compound  symmetry  theory  lowest zone-center optical phonon frequency (negative if imaginary) [cm⁻¹]
Sc2GeO5  #36  MACE-MPA-0 (machine-learned potential)  -33.86